PBEsol run on triclinic Fe₂Sn₁₃ (space group #2) finished: theoretical band gap = 0.00 eV